crystal & case & theory & remark & result \\
\hline
rutile SnO$_2$, clean (110) surface & ordered monolayer of the carboxylic acid C8H8O2 (R-COOH → RCOO* + H*, R = benzyl, H* on a surface anion), coverage 4.66 molecules nm⁻², 2 per surface cell & rev-vdW-DF2 & this kind of calculation missed its lab check; sensitive to the slab's thickness; such changes were mostly too negative; not every molecule is bonded to the surface; protons moved, so the layer isn't quite the equation's product & ΔWF upon coating (vacuum-level offset, band bending not included) -1.90 eV \\
rutile TiO$_2$, clean (110) surface & ordered monolayer of the alcohol C12H26O (R-OH → RO* + H*, R = dodecyl, H* on a surface anion), coverage 5.23 molecules nm⁻², 2 per surface cell & r2SCAN+rVV10 on rev-vdW-DF2 geometries & this kind of calculation missed its lab check; sensitive to the slab's thickness; such changes were mostly too negative; not every molecule is bonded to the surface; protons moved, so the layer isn't quite the equation's product & ΔWF upon coating (vacuum-level offset, band bending not included) -1.65 eV \\
bare wurtzite ZnO(10-10) & ordered monolayer of the sulfonic acid C8H18O3S (R-SO3H → RSO3* + H*, R = octyl, H* on a surface anion), 2.98 molecules per nm², 1 per cell & rev-vdW-DF2 & this kind of calculation missed its lab check; such changes were mostly too negative & ΔWF upon coating (vacuum-level offset, band bending not included) 0.11 eV \\
bare Al(111) surface & ordered monolayer of the alcohol C4H10O (R-OH → RO* + ½ H2, R = butyl), coverage 4.84 molecules nm⁻², 1 per surface cell & r2SCAN+rVV10 on rev-vdW-DF2 geometries & this kind of calculation missed its lab check; such changes were mostly too negative; a thicker slab binds a little more weakly & change in work function after coating (Δφ) -1.73 eV \\
bare Ta(110) & ordered monolayer of the phosphonic acid C8H19O3P (R-PO(OH)2 → RPO3* + H2, R = octyl), 3.72 molecules per nm², 2 per cell & rev-vdW-DF2 & this kind of calculation missed its lab check; such changes were mostly too negative & change in work function after coating (Δφ) -2.37 eV \\
bare NiAl(110) & ordered monolayer of the amine C18H39N (R-NH2 → RNH2*, R = octadecyl), 4.33 molecules per nm², 1 per cell & r2SCAN+rVV10 on rev-vdW-DF2 geometries & this kind of calculation missed its lab check; such changes were mostly too negative & change in work function after coating (Δφ) -2.99 eV \\